DFT results

LaCoPdGe2 (I-4m2) by r2SCAN → formation energy -0.7 eV/atom
Y2Rh9B6 (P6/mmm) by r2SCAN → mean Bader basin volume (Y) 15.3 Å³, mean Bader basin volume (Rh) 17.1 Å³, mean Bader basin volume (B) 7.4 Å³
BaSr8In2 (C2/m) by r2SCAN → site moments (In) -0.06 μB
Hf6MoSb2 (P-62m) by r2SCAN → interband ε2 (0.5 eV) 85, interband ε2 (0.75 eV) 48, interband ε2 (1 eV) 46, interband ε2 (1.25 eV) 31, interband ε2 (1.5 eV) 29, interband ε2 (2 eV) 19